Sn2CO6 [C222]; PBE; ΔE_f: -1.06 eV atom⁻¹
In3Cu5O4 [P2]; PBE; ΔE_f: -0.44 eV atom⁻¹
YbScSi2 [Amm2]; PBE (remark: doubtful); ΔE_f: -0.62 eV atom⁻¹
TiMnSi [Pnma]; PBE; ΔE_f: -0.65 eV atom⁻¹
InGaAl2P4 [Pmm2]; PET-OMAD-S (machine-learned potential); ΔE_f: -0.43 eV atom⁻¹
ScBi2SbTe6 [R3m]; LDA; ΔE_f: -0.44 eV atom⁻¹
Zr4GeSi7 [C2]; revTPSS (remark: doubtful: it includes the strain energy of another functional's geometry); ΔE_f: -0.71 eV atom⁻¹
SrCaHf2O6 [P4/mmm]; MACE-MPA-0 (machine-learned potential); ΔE_f: -3.46 eV atom⁻¹